With r2SCAN shifted to the HSE06 gap+SOC, we obtain for Ca2PbMgTe4 in P2/m a refractive index at 589 nm (at 3° from a) of 3.34, a refractive index at 589 nm (nearly perpendicular to the ab plane) of 3.52 and a refractive index at 589 nm (along b) of 3.70. Calculations on Ni3OF5 in P1 with r2SCAN+U yield a hole mass (at 8° from [1−10]) of 2.9 m_e and a hole mass (at 14° from the normal to the ab plane) of 13 m_e. Calculations on corundum-type Co4Nb2O9 with HSE yield a calculated least direct gap of 3.49 eV. With r²SCAN, we obtain for HfFeAl in Imma an electrons per atom (filled shells, Hf 5d) of 3.1, a band centre from the Fermi level (filled shells, Hf 5d) of -2.05 eV, an electrons per atom (filled shells, Fe 3d) of 6.8, a band centre from the Fermi level (filled shells, Fe 3d) of -2.42 eV, an electrons per atom (filled shells, Al 3p) of 2.5 and a band centre from the Fermi level (filled shells, Al 3p) of -3.28 eV.